{"formula": "first-order saddle point on the gas-phase protolysis pathway from MoBr4 + N2H4 to Mo(NH2NH)Br3 + HBr", "case": "triplet channel", "xc": "ωB97X-D3(BJ)", "length of the forming H–Br bond [angstrom]": 1.48, "BO_Mayer(H–Br) of the forming bond": 0.83}